Computed values

Task: estimate the revTPSS result for Cu12Sb4S13 tetrahedrite.
Answer: net magnetization 0.05 μB per atom

Q: What does r2SCAN+rVV10 give for tetragonal cerium orthovanadate (I4_1/amd)?
A: The net magnetization is 0.17 μB per atom.

Task: estimate the r2SCAN+rVV10 result for A15 triniobium tin (Pm-3n).
Answer: net magnetization 0.13 μB per atom

Task: estimate the optB88-vdW result for 1T-vanadium dichloride (remark: in its own antiferromagnetic order).
Answer: net magnetization 0.00 μB per atom

Q: What does PBE0 give for skutterudite PrRu4P12 (remark: 4f moments left out)?
A: The net magnetization is 0.03 μB per atom.

Task: estimate the r²SCAN result for vanadium(III) chloride (VCl3) (R-3) (remark: in its own antiferromagnetic order).
Answer: net magnetization 0.00 μB per atom

Q: What does BEEF-vdW give for cubic Laves phase HfZn2?
A: The net magnetization is 0.25 μB per atom.

Q: What does MS2 give for YGa (Cmcm)?
A: The net magnetization is 0.00 μB per atom.

Task: estimate the r2SCAN0 result for alpha-CoI2 (P-3m1) (remark: in its own antiferromagnetic order).
Answer: net magnetization 0.00 μB per atom

Task: estimate the HSEsol result for CoBr2 (P-3m1) (remark: in its own antiferromagnetic order).
Answer: net magnetization 0.00 μB per atom

Task: estimate the AM05 result for rutile NiF2 (P42/mnm) (remark: in its own antiferromagnetic order).
Answer: net magnetization 0.00 μB per atom

Task: estimate the BEEF-vdW result for niobium iron antimonide (NbFeSb) (F-43m).
Answer: net magnetization 0.00 μB per atom

Q: What does vdW-DF3-opt2 give for filled skutterudite PrFe4P12 (remark: 4f moments left out)?
A: The net magnetization is 0.00 μB per atom.

Q: What does vdW-DF2 give for olivine cobalt(II) orthosilicate (remark: in its own antiferromagnetic order)?
A: The net magnetization is 0.00 μB per atom.

When FeCr2S4 (Fd-3m) is measured, the saturation moment per atom is 0.227 μB (spinel).
Q: What does revPBE+D3 give for daubréelite (iron chromium sulfide) (remark: D3 may have made this false)?
A: The net magnetization is 0.29 μB per atom.

Task: estimate the r2SCAN+D3 result for pyrochlore KOs2O6 (remark: in its own antiferromagnetic order).
Answer: net magnetization 0.00 μB per atom

Task: estimate the PBE+D3 result for perovskite rubidium cobalt fluoride (remark: in its own antiferromagnetic order).
Answer: net magnetization 0.00 μB per atom

Task: estimate the r2SCAN0 result for Fe2GeO4 (Fd-3m) (remark: in its own antiferromagnetic order).
Answer: net magnetization 0.00 μB per atom

Q: What does LAK give for spinel CuRh2S4 (Fd-3m)?
A: The net magnetization is 0.00 μB per atom.

Task: estimate the HSEsol result for A15 trichromium silicide (remark: in its own antiferromagnetic order).
Answer: net magnetization 0.00 μB per atom

Task: estimate the r2SCAN+rVV10 result for scacchite (manganese chloride) (remark: in its own antiferromagnetic order).
Answer: net magnetization 0.00 μB per atom

Task: estimate the revPBE+D3 result for barium chromate(V) (Ba3Cr2O8) (R-3m).
Answer: net magnetization 0.15 μB per atom

In the lab, Fe (Im-3m) shows a saturation moment per atom of 2.2 μB (bcc).
Q: What does PBEsol give for bcc Fe (Im-3m)?
A: The net magnetization is 2.10 μB per atom.

Experimentally, Fe2P (P-62m) has a saturation moment per atom of 0.98 μB (hexagonal).
Task: estimate the HSE06+D3 result for diiron phosphide (Fe2P) (P-62m) (remark: in its own antiferromagnetic order).
Answer: net magnetization 0.00 μB per atom